When La3Pd4Si4 [Immm, #71] is calculated with DFT (r2SCAN), the volume is 20.5 Å³ per atom.
We ran SCAN on GaGeKO4 [I-4, #82] (I-4 order with 100% unlike pairs) and found that its calculated band gap is 4.11 eV.
We ran r²SCAN0 on GdRbSSe [P2/m, #10] (on the lattice of CsGdSeS) and found that its calculated band gap is 3.53 eV.
When GdSn3 [P4/mmm, #123] (-1.5% uniaxial strain along [110], other dimensions held) is calculated with MS0, the density of states within about 0.4 eV of the Fermi level is 0.497 states/eV per atom and the largest spin moment on one atom is 6.919 μB.
We ran r²SCAN+rVV10 on Sn3Ge [I-42d] (on the lattice of InSn3) and found that its calculated band gap is 0.00 eV.
When B4Ni2Ta [Immm, #71] is calculated with hybrid DFT (HSE06), the calculated band gap is 0.00 eV.
When TlSe-type GaInSe2 (+3.6% biaxial strain in the (001) plane) is calculated with DFT (r2SCAN), the energy relative to the unstrained cell is 11.16 meV/atom and the mean in-plane stress, positive in tension is 1.776 GPa.
When Mn4TiV [P-3m1, #164] (on the lattice of TiNbMn4) is calculated with HSE03, the calculated band gap is 0.00 eV.
We ran r²SCAN+D3(BJ) on Xe [P63/mmc, #194] (-2.4% biaxial strain in the (0001) plane) and found that its energy relative to the unstrained cell is 1.856 meV/atom and its mean in-plane stress, positive in tension is -0.220 GPa.
When CS2 [Cmce] is calculated with r²SCAN+D3(BJ), the calculated smallest direct gap is 3.228 eV.
When Cl6LiTiTl2 [P-3m1, #164] is calculated with SevenNet-0 (machine-learned potential), the lowest optical phonon at the zone centre (negative if imaginary) is 22.31 cm⁻¹.
We ran r²SCAN+rVV10 on GeMnTe3 [R-3, #148] (spins ferromagnetic) and found that its density of states within about 0.4 eV of the Fermi level is 0.399 states/eV per atom, its spin polarisation near the Fermi level is 56.94 % and its largest spin moment on one atom is 3.915 μB.
We ran GAM on CuPd2Sn4 [R-3m, #166] (+3% biaxial strain in the (11-20) plane) and found that its volume is 22.9 Å³ per atom.
When Ti2SiMoC4 [P3m1] (-2% biaxial strain in the (0001) plane) is calculated with DFT (r2SCAN), the volume is 12.0 Å³ per atom.
We ran DFT (PBEsol) on AlMn2Zn [P4/mmm, #123] and found that its lowest optical phonon at the zone centre (negative if imaginary) is 188.5 cm⁻¹.
We ran DFT (r2SCAN) on AuCu2GaS4 [Ama2, #40] and found that its density of states within about 0.4 eV of the Fermi level is 0.558 states/eV per atom and its energy relative to the I-42m order is 3.878 meV/atom.
We ran hybrid DFT (HSE06) on Ti2Ni4ZnAl [P-3m1] (-2.4% uniaxial strain along [1-100]) and found that its volume is 12.9 Å³ per atom.
We ran EAM (force field) on FeNiPt6 [I4/mmm, #139] and found that its volume is 13.9 Å³ per atom.
We ran DFT (r2SCAN) on BaCd2Rh3 [P6/mmm, #191] and found that its density of states within about 0.2 eV of the Fermi level is 1.067 states/eV per atom.
We ran hybrid DFT (HSE06) on CCoEr [P42/mmc, #131] (-0.8% uniaxial strain along [100]) and found that its calculated band gap is 0.00 eV.
We ran optB86b-vdW on Al4As4TeZn [R3m, #160] and found that its calculated band gap is 1.21 eV.
When Au4Ba3CdMg3 [Cm, #8] is calculated with PET-MAD-S 1.6 (machine-learned potential), the energy of formation is -0.64 eV per atom.
When As2CaPd2Sc [P-3m1, #164] is calculated with PET-OMat-S (machine-learned potential), the energy of formation is -0.98 eV per atom.
We ran HISS on PdTa [Pm-3m, #221] and found that its density of states within about 0.2 eV of the Fermi level is 1.170 states/eV per atom, its mean Fermi velocity is 4.204 10⁵ m/s and its energy relative to the P4/nmm structure is 535.6 meV/atom.
When LiVOsSn [F-43m] is calculated with PET-OMAD-S (machine-learned potential), the volume is 14.6 Å³ per atom.
When RuCuZn2 [P4/mmm] is calculated with PET-OMAD-S (machine-learned potential), the bulk modulus is 168 GPa.
We ran DFT (r2SCAN) on Sn2Hg3Se2Te3 [Imm2] and found that its density of states within about 0.2 eV of the Fermi level is 0.283 states/eV per atom.
When NbO8TaV2 [Pnc2, #30] (at 12 GPa) is calculated with DFT (r2SCAN), the volume is 10.4 Å³ per atom.
When CePtSi [P63/mmc, #194] is calculated with r²SCAN+rVV10, the volume is 20.3 Å³ per atom.
We ran DFT (r2SCAN) on Fe3SSe3 [R-3m, #166] and found that its calculated band gap is 0.00 eV.
When P4Ru [C2221, #20] is calculated with hybrid DFT (HSE06), the calculated band gap is 1.53 eV. In experiments on P4Ru (r, CdP4 type, P21/c), the band gap is 0.38 eV (powder, 300 to 500 K, thermal gap, twice the resistivity activation energy, resistivity vs temperature).
We ran MACE-MPA-0 (machine-learned potential) on B5Ga2N6P [R3m, #160] (+2% biaxial strain in the (0001) plane) and found that its volume is 8.4 Å³ per atom.